| Formula | Symmetry | System | Functional | γ_surf [J m-2] |
|---|---|---|---|---|
| InSc5N6 | C2/m | (100) slab, 9.5 Å film | PBEsol | 2.77 |